Simulation summary

glassy InGaZnO₄, O atom (of a hydroxyl; neighbours In at 2.05 Å (which has 5 O), In at 2.15 Å (6 O); H at 0.999 Å; 1.0 Å from the defect) at an O vacancy holding two H (charge +2; as one H on metal and a hydroxyl; the missing O was bonded to 3 In and 1 Zn; nearest metals Zn at 1.7 Å, In at 2.2 Å, In at 2.3 Å, In at 2.5 Å and Zn at 3.0 Å) by DFT-r2SCAN (remark: not checked against measurements; a learned potential made the glass; without the cell's charged background, about 0.2 eV higher per unit of positive charge; with the core hole its sign may differ) => initial-state O 1s binding-energy shift (relative to its element's mean in the defect-free film) -0.05 eV, initial-state O 1s binding-energy shift (relative to the same atom without the defect) 0.31 eV